{"formula": "Fe2ZnAl", "sg": "P4/mmm", "case": "neutral Zn-on-Al antisite, 32-atom cell, from the pure elements", "xc": "GGA-PBEsol", "formation energy [eV]": 0.55}
{"formula": "LiGaMn2O6", "sg": "R3", "xc": "PBEsol+DMFT", "largest lasting moment of a d shell in the paramagnet [μB]": 2.951, "largest instantaneous moment of a d shell [μB]": 3.154}
{"formula": "Pt5Ni6", "sg": "P1", "case": "neutral V_Ni defect (site 5 of 6), calculated in a cell of 33 atoms", "xc": "GGA-PBEsol", "density of states within about 0.4 eV of the Fermi level [states/eV per atom]": 1.486, "spin polarisation near the Fermi level [%]": -39.13, "net spin moment of the cell [μB]": 16.65, "largest spin moment on one atom [μB]": 0.782}
{"formula": "CsAlTe2", "sg": "C2", "case": "As substituting for Te (4-fold site), 1 in 16", "xc": "HLE17", "net spin moment of the cell [μB]": 1, "largest spin moment on one atom [μB]": 0.418}